First-principles data

AlF6Ga (space group #123), V_Al⁰ center, 32-atom cell by DFT (PBEsol) -> net spin moment of the cell 3 μB, largest spin moment on one atom 0.333 μB